Computed values

Cl/NiAl(100) adlayer system with atomic Cl on the Al termination (1.0 nm² cell) was studied in RPBE//rev-vdW-DF2 (remark: not checked against measurements), where its mean reaction energy per adsorbate for forming the adlayer from Cl$_2$(g), at 1.0 nm⁻² equals -2.58 eV, its mean reaction energy per adsorbate for forming the adlayer from Cl$_2$(g), at 3.0 nm⁻² equals -2.59 eV, its mean reaction energy per adsorbate for forming the adlayer from Cl$_2$(g), at 5.0 nm⁻² equals -2.55 eV, its mean reaction energy per adsorbate for forming the adlayer from Cl$_2$(g), at 7.0 nm⁻² equals -2.45 eV, its mean reaction energy per adsorbate for forming the adlayer from Cl$_2$(g), at 8.0 nm⁻² equals -2.39 eV and its mean reaction energy per adsorbate for forming the adlayer from Cl$_2$(g), at 9.0 nm⁻² equals -2.32 eV.
an adlayer of atomic F on Al-terminated D023-ZrAl3(110) (1.47 nm² cell) was studied in RPBE//rev-vdW-DF2 (remark: not checked against measurements; the surface itself rearranges; lies above a mixture of thinner and denser layers in rev-vdW-DF2), where its mean reaction energy per adsorbate for forming the adlayer from F$_2$(g), at 8.2 nm⁻² equals -4.08 eV, its mean reaction energy per adsorbate for forming the adlayer from F$_2$(g), at 10.2 nm⁻² equals -4.10 eV and its mean reaction energy per adsorbate for forming the adlayer from F$_2$(g), at 12.2 nm⁻² equals -4.13 eV.